According to HSE06 on r2SCAN geometries, an O atom (neighbours Ga at 1.83 Å (which has 4 O), Zn at 2.00 Å (5 O), In at 2.12 Å (4 O); 2.41 Å from the defect) at an O vacancy holding one H (charge 0; as H on metal; the missing O was bonded to 1 In and 2 Ga; nearest metals Ga at 1.7 Å, In at 2.3 Å, Ga at 2.5 Å, Ga at 3.5 Å and Zn at 3.6 Å) in low-density a-InGaZnO4 model with ρ = 5.53 g·cm⁻³ (remark: not checked against measurements; a learned potential made the glass; it may ionize in a larger cell; this form is never the stable one in HSE06) has a ¹⁷O isotropic hfcc of -52.9 MHz, an oxygen-17 principal hyperfine parameter A of smallest magnitude of -42.8 MHz, a principal value of A(¹⁷O) with the second-largest magnitude of -43.0 MHz and an oxygen-17 principal hyperfine parameter A of largest magnitude of -72.8 MHz.